| formula | space group | system | method | result |
|---|---|---|---|---|
| VSe2 (vanadium diselenide) | P-6m2 | free-standing 2D crystal, 1 ML | optB88-vdW | largest spin moment on one atom 1.048 μB |
| Sc2Nb2Fe2SiGe3 | Cm | - | DFT-PBEsol | density of states within about 0.4 eV of the Fermi level 0.722 states/eV per atom; energy of mixing from ScNbFeSi2 and ScNbFeGe2 in the C2/m structure -27.56 meV/atom |